Simulation summary

Q: What does PBEsol on r2SCAN+rVV10 geometries give for a free-standing (101) slab of tetragonal (P42/nmc) Hf<sub>0.5</sub>Zr<sub>0.5</sub>O<sub>2</sub> with 6 cation layers (indexed on a 3.6 × 3.6 × 5.2 Å cell, Hf and Zr in alternate planes, with 2 H2O taken up on each face, doped with 1 Sr for Hf and 1 O vacancy per 45 Å² cell, dopants in the second cation layer at the face with the higher vacuum level before doping) (remark: not checked against measurements; includes a lasting rearrangement of the host)?
A: The dissolution energy of rocksalt SrO with displaced host cations forming monoclinic HfO<sub>2</sub> is -0.502 eV per Sr.